rev-vdW-DF2 run on reaction AlCpI* → Al(Cp)* + I* on Al/Rh-terminated RhAl(110) (remark: this method missed its lab check; the barrier may be far too high, as the path may not begin at the reactant's lowest pose) finished: activation barrier from the adsorbed reactant = 0.50 eV
rev-vdW-DF2 run on SiF2CH3* dissociation to SiFCH3* + F* at the (110) surface of tungsten (remark: this method missed its lab check) finished: activation barrier from the adsorbed reactant = 0.54 eV
RPBE//rev-vdW-DF2 run on SiClN(CH3)2* → N(CH3)2* + SiCl* on the Si-terminated C49-TiSi2(021) surface (a < c < b) finished: activation barrier from the adsorbed reactant = 0.21 eV
RPBE//rev-vdW-DF2 run on CH2NH2* -> CH2NH* + H* on γ-TiAl(110) with Al termination finished: activation barrier from the adsorbed reactant = 1.26 eV
optB88-vdW//rev-vdW-DF2 run on SiHOH(ads) → OH(ads) + SiH(ads) on Ru(10-15) (remark: the same calculation in rev-vdW-DF2 missed its lab check; the barrier may be far too high, as the path may not begin at the reactant's lowest pose) finished: activation barrier from the adsorbed reactant = 0.70 eV
r²SCAN+rVV10//rev-vdW-DF2 run on CH2NH* dissociation to CH2N* + H* at the (110) surface of molybdenum (remark: the same calculation in rev-vdW-DF2 missed its lab check) finished: activation barrier from the adsorbed reactant = 1.09 eV, energy of the transition state relative to the gas-phase reactant = -1.83 eV
optB88-vdW//rev-vdW-DF2 run on the reaction CH2CHCCH* → CHCHCCH* + H* on Si-terminated IrSi(011) (axes b < a < c) (remark: the same calculation in rev-vdW-DF2 missed its lab check) finished: activation barrier from the adsorbed reactant = 0.73 eV, energy of the transition state relative to the gas-phase reactant = -1.81 eV
optB88-vdW//rev-vdW-DF2 run on reaction Si2H6* → 2 SiH3* on Si-terminated CoSi2(111) precovered with 1.8 PF3 per nm², periodic surface cell of 1.12 square nanometres (remark: the same calculation in rev-vdW-DF2 missed its lab check on clean surfaces' barriers) finished: activation barrier from the adsorbed reactant = 0.92 eV, reverse activation barrier from the separately adsorbed products = 2.02 eV, energy of the transition state relative to the gas-phase reactant = 0.39 eV, energy of the transition state less that on the clean surface, both relative to the gas = -0.05 eV